Compound & System & Theory & ¹³C isotropic hyperfine parameter a_iso [MHz] & Axial component b of the carbon-13 hyperfine tensor (A∥ = a + 2b) [MHz] & Atomic spin population (Voronoi partitioning) [electrons] \\
\hline
4H-SiC & carbon–silicon divacancy (V_C–V_Si), 4H polytype, charge -1, spin 1/2, on the quasi-cubic site of C and the quasi-cubic site of Si, about Cs symmetry, nucleus: C with 3 Si at 1.78 to 1.81 Å, 3.31 Å from the atom with the most spin, mean of 2 alike & DD-PBE0 on HSE06 geometries & 24.6 & 9.52 & 0.104 \\